Simulation summary

In the lab, CoFe (Pm-3m) shows a saturation moment per atom of 2.5 μB (ordered CsCl type, 298 K, atomically ordered, approximate value).
Q: What does DFT-PBEsol give for B2 CoFe?
A: The magnetization M is 2.25 μB per atom.

Task: estimate the PET-MAD-S 1.6+D3(BJ) (machine-learned potential) result for Cu$_2$SnBr$_6$ (space group R-3) (2 GPa) (remark: without LO-TO splitting).
Answer: highest optical phonon frequency at Γ 216 cm^-1